First-principles data

Compound & Space group & System & Theory & Remark & Result & expt. \\
\hline
rhombohedral Zr2N2ClBr & R3m, #160 & two-dimensional structure, 1L nanosheet & LDA & - & calculated direct gap Eg,dir 2.023 eV & - \\
trigonal TaSi3C4 & P3m1, #156 & (11-20) slab, 6.3 Å thick & PBE & - & conduction band minimum below the vacuum level 4.0 eV & - \\
PdNiTe4 & C2/m & - & PBE & - & unit-cell parameter a 12.56 angstrom; unit-cell edge length b 3.976 angstrom; c-axis length 6.947 angstrom; mass density 7.744 g/cc; average distance from each atom to its closest neighbor 2.622 angstrom; interaxial angle β in the conventional cell 123.4 deg & - \\
PtHfSe2Te2 & - & neutral vacancy on the Te sublattice (V_Te) (next to 1 Hf and 2 Pt) in a sheet, 36-atom supercell & PBEsol & doubtful & work function φ 4.8 eV & - \\
monoclinic AlGaZn3N4 & Cc, #9 & - & LDA & - & electron effective mass m* 0.24 mₑ & - \\
rhombohedral Pb5SSe2Te2 & R3m, #160 & (11-20) slab, 4.4 Å thick & PBEsol & - & ionization potential (IP) 4.8 eV & - \\
ZrCuSiAs & P4/nmm & Nb substituting for Zr, 1 in 8 & PBEsol & - & density of states N(E) averaged over approximately EF ± 0.4 eV 0.242 states/eV per atom & - \\
L12 Cu3Au & Pm-3m, #221 & - & PBE & doubtful: it includes the strain energy of another functional's geometry & formation enthalpy 0.0 eV atom⁻¹ & formation enthalpy -26.8 kJ/mol, or -0.0694 eV/atom (L12) \\
CaMgF4 & P4/mmm & Na substituting for Ca, 1 in 4 & PBEsol & - & substitution energy 6.7 eV & - \\
trigonal ordered In0.25Ga0.75S & P3m1, #156 & P-for-S substitution (P_S) (site 2 of 4), 1 in every 16 substituted & PET-OMat-S+D3(BJ) (machine-learned potential) & - & substitution energy 1.7 eV & - \\
tetragonal ZrSrB4C4 & P4/m, #83 & Ba-for-Sr substitution (Ba_Sr), 1 in every 4 substituted & LDA & - & density of states N(E) averaged over approximately EF ± 0.4 eV 0.119 states/eV per atom & - \\
beta-Si3N4 & P6_3/m, #176 & (0001) slab, 4.4 Å thick & PBEsol+D3(BJ) & doubtful: it includes the strain energy of another functional's geometry & E_surf 3.3 J/m² & Si3N4 (phase not stated): mean surface energy 1.8 J/m² (clean powder) \\
wurtzite InN & - & (11-20) slab, 3.5 Å thick & PBE & - & E_surf 1.0 J/m² & - \\
tetragonal Li6SiWS8 & P-42m, #111 & neutral vacancy on the S sublattice (V_S) (4-fold site), 32-atom supercell, referenced to the pure elements & r²SCAN+D3(BJ) & - & defect formation energy 2.3 eV & - \\
trigonal AlBPN & P3m1, #156 & - & PBE & - & volume 12 Å³/atom & - \\
Mg4CdS5 & R3m & I substituting for S (site 1 of 5), 6.67% I & B3LYP & doubtful & total spin magnetic moment of the cell 0.494 μB; maximum site-projected spin moment 0.017 μB & - \\